First-principles data

compound & symmetry & case & theory & result \\
\hline
La$_{3}$AgZn$_{2}$(103) slab & P4/mmm & La$_{3}$AgZn$_{2}$-terminated, with La$_{3}$AgZn$_{2}$ beneath & DFT (r2SCAN) & tensile surface stress averaged over directions 0.7 N/m \\
Ac3Si2S8I & C2/c & F on S's site, site 8f at 0.07 0.15 0.54 & r2SCAN+rVV10 with HSE06 band edges & transition level above valence band (+1/-1) 2.76 eV; transition level below conduction band (+1/-1) 1.24 eV \\